Calculated properties

[r2SCAN+rVV10] RbOCN (Cm): shear modulus = 10.6 GPa, Young's modulus E = 26.9 GPa
[DFT (r2SCAN)] Rh3 Sn2 Tl1 (P6/mmm): average volume per atom = 19.8 Å³ per atom